First-principles data

compound & symmetry & system & theory & remark & surface formation energy [J/m²] \\
\hline
HfGe & Fm-3m & (001) surface, 5.4 Å film & OFR2 & doubtful: it includes the strain energy of another functional's geometry & 1.14 \\
Mg₃Ga & Pm3̄m, No. 221 & (111)-oriented surface, 12.5 Å film & PBEsol+D3(BJ) & doubtful: it includes the strain energy of another functional's geometry & 0.95 \\
VGe2 & I4/mmm & (100) surface, 8.1 Å film & r2SCAN meta-GGA & doubtful & 1.66 \\
SrNiTeO₆ & P312, No. 149 & (112̄0)-oriented surface, 10.0 Å film & SevenNet-0 (machine-learned potential) & - & 0.83 \\
InSn₂Te₃ & P3̄m1, No. 164 & (112̄0)-oriented surface, 8.8 Å film & DFT-LDA & doubtful: it includes the strain energy of another functional's geometry & 0.39 \\
Zr₂PtGa₂ & P4/mbm, No. 127 & (100)-oriented surface, 13.0 Å film & HISS & doubtful: it includes the strain energy of another functional's geometry & 2.23 \\
Ca2PtAu & P21/m & (010) surface, 8.8 Å film & optB88-vdW & doubtful: it includes the strain energy of another functional's geometry & 0.99 \\
VIr₂ & I4₁/amd, No. 141 & (101)-oriented surface, 3.7 Å film & DFT-LDA & doubtful: it includes the strain energy of another functional's geometry & 3.68 \\
PtNi₂ & I4₁/amd, No. 141 & (001)-oriented surface, 22.0 Å film & HSE06 hybrid DFT & doubtful: it includes the strain energy of another functional's geometry & 1.11 \\
SrLaCuSe₃ & P2₁/m, No. 11 & (010)-oriented surface, 6.2 Å film & r2SCAN meta-GGA & - & 0.79 \\
Pt3Sn4 & C2/m & (001) surface, 5.4 Å film & r2SCAN+SOC & - & 0.77 \\
Cs₂SeF₄Cl₂ & I4/m, No. 87 & (101)-oriented surface, 17.4 Å film & DFT (PBEsol) & - & 0.08 \\